crystal; symmetry; theory; result
hexagonal pentatitanium trisilicide; -; r2SCAN, from the optical spectrum; intraband plasma frequency 2.55 eV
calcium copper oxide (CaCu2O2); #141; TASK; theoretical band gap 1.92 eV
BiSbTe3; #11; r2SCAN+rVV10; volume per atom 34.0 Å³ per atom
Ba2O5Se; #12; r2SCAN0; "theoretical minimum direct energy gap 5.03 eV; mass density 4.86 g/cc; decomposition energy (negative if stable) 9 meV per atom"